DFT results

According to r2SCAN+rVV10, Cs1 Na2 S4 Sb1 (space group I4̄2m, no. 121) has a NN Sb–S separation of 2.34 Å, a NN Na–S separation of 2.80 Å and a NN Cs–S separation of 3.49 Å.
At the DFT (r2SCAN) level, Ag1 Au2 Pt1 (space group P4/mmm, no. 123) shows an ε″ (interband, 3 eV) of 13 and an ε″ (interband, 5 eV) of 4.9.
According to DFT (r2SCAN), Mg14 Mn1 Sn1 (space group Amm2, no. 38) has a density of states at the Fermi level of 0.37 per eV per atom.
According to r2SCAN+rVV10, Cs3Th2PuSe6 (space group C2/m) has an avg. Bader vol. (Cs) of 37.7 Å^3, an avg. Bader vol. (Th) of 23.4 Å^3, an avg. Bader vol. (Pu) of 23.6 Å^3 and an avg. Bader vol. (Se) of 36.9 Å^3.
At the DFT (r2SCAN) level, Ba1 Sn2 Y1 (space group P4/mmm, no. 123) shows an average volume per atom of 32.1 Å³/atom.
At the DFT (r2SCAN) level, KIO3 (space group R3c) shows a calculated direct band gap with SOC of 3.10 eV. Measurements on KIO3 (P1) find an optical gap of 4.02 eV (single crystal, 298 K, optical absorption edge).
According to DFT (r2SCAN), Al1 Ni9 Ti2 (space group P4/mmm, no. 123) has an average volume per atom of 11.2 Å³/atom.
According to DFT (r2SCAN), BaYPd2In4 (space group Amm2) has a mean imaginary dielectric constant ε₂ due to interband transitions at wavelengths of 800 to 2500 nm of 36.